DFT results

Formula; Case; Method; Remark; ¹⁷O quadrupole coupling C_Q (eQV_zz/h) [MHz]; Quadrupolar asymmetry parameter η_Q
amorphous InGaZnO4; "O atom (bonded to 3 In and 1 Zn; 3.44 Å from the defect) at interstitial H (charge +1; as a hydroxyl; nearest metals Ga at 2.5 Å, In at 2.6 Å, In at 2.7 Å, In at 2.9 Å and Ga at 2.9 Å)"; DFT (r2SCAN); "such values missed their lab check; a learned potential made the glass; includes a lasting rearrangement of the glass"; -1.51; 0.79